Relaxed structures from a DFT study of the gas-phase protolysis ReF6 + CH3CH(CH3)OH → Re(CH3CH(CH3)O)F5 + HF

They can include metastable forms and fragments. Learned potentials proposed many of the starting structures.

A free molecule (3 C, 5 F, 7 H, 1 O and 1 Re atoms, doublet), relaxed in ωB97X-D3(BJ):
17
pbc="F F F"
Re -0.92 1.883 -0.508
C -0.153 -1.868 -0.478
H -0.131 -2.829 0.059
H 0.529 -1.932 -1.339
H -1.176 -1.694 -0.843
C 0.279 -0.764 0.47
H -0.43 -0.669 1.309
C 1.708 -0.868 0.968
H 1.964 -0.01 1.607
H 2.413 -0.911 0.124
H 1.815 -1.788 1.562
O 0.144 0.498 -0.235
F -0.032 2.54 -1.998
F -1.875 1.285 0.998
F -2.184 3.197 -0.614
F -2.033 0.887 -1.635
F 0.081 3.044 0.552

The products' complex (3 C, 6 F, 8 H, 1 O and 1 Re atoms, doublet), relaxed in ωB97X-D3(BJ):
19
pbc="F F F"
Re -0.96 -0.542 -1.767
F -2.221 -0.969 -3.013
F -0.65 1.037 -2.694
F -2.356 0.275 -0.826
F -1.394 -2.216 -0.963
F -0.366 -2.543 1.412
F 0.301 -1.403 -2.829
C 1.873 1.266 0.384
H 1.438 2.162 -0.085
H 2.406 1.572 1.297
H 2.599 0.815 -0.307
C 0.788 0.275 0.762
H 1.207 -0.652 1.179
C -0.305 0.823 1.659
H -1.067 0.057 1.856
H -0.781 1.705 1.206
H 0.148 1.118 2.618
O 0.162 -0.162 -0.48
H -0.822 -2.618 0.589
